Computed values

[vdW-DF-C09] rock-salt CsCl [Fm-3m], (001) surface, 10.3 Å film: electron affinity = 0.40 eV
[r²SCAN+rVV10] monoclinic TiGeSi [C2/c, no. 15], (0 0 1)-oriented surface, film 4.3 angstroms in thickness (remark: doubtful: it includes the strain energy of another functional's geometry): surface energy = 1.84 J/m²
[SevenNet-0 (machine-learned potential)] rhombohedral ScInAl2O6 [R3, no. 146]: volume = 10.3 Å³ per atom
[vdW-DF2] hexagonal MoVS4 [P-6m2, no. 187], Cl incorporated on the S sublattice (next to 3 Mo), 1/16 substitution (remark: doubtful: it includes the strain energy of another functional's geometry): substitution energy = 0.87 eV
[r²SCAN] orthorhombic TiNbO4 [Cmmm, no. 65], (1 0 0)-oriented surface, film 13.2 angstroms in thickness: mean distance to the nearest neighbour = 1.913 Å, distance between the film's outermost nuclei = 12.85 Å, shortest distance between two atoms = 1.816 Å
[PET-OMat-S (machine-learned potential)] rhombohedral InBP2 [R3m, no. 160]: volume = 18.3 Å³ per atom
[LDA] Pd, (311) film, about 10 Å thick: work function = 5.34 eV
[GGA-PBEsol] ZrCuSiP [P4/nmm], (100) surface, 5.3 Å film: mean distance to the nearest neighbour = 2.434 Å, distance between the film's outermost nuclei = 3.636 Å, shortest distance between two atoms = 2.286 Å